Calculated properties

- Y2Ir5Ga4 (space group Fmmm): r²SCAN n(Ga 4p) per atom summed over filled states 2.2, normalized first moment of the occupied Ga 4p projected density of states about E$_F$ -3.64 eV
- hcp Au (space group P6$_3$/mmc, hexagonal): r²SCAN Bader partial charge averaged over Au sites 0.00 e
- ordered Ba$_{0.5}$Sr$_{0.5}$CO$_3$ (space group C2/c, monoclinic): r2SCAN shifted to the HSE06 gap index of refraction at 589 nm for light polarized 29° from the c-axis 1.54, RI at 589 nm (along b) 1.69, refractive index for 589 nm light polarised at an angle of 51° to the a-axis 1.70
- ZnSiSb$_2$ (space group I$\bar{4}$2d, tetragonal): HSE computed direct gap E$_g$^dir 1.39 eV, computed band gap including spin-orbit coupling 0.97 eV, computed E$_g$^dir (with SOC) 1.20 eV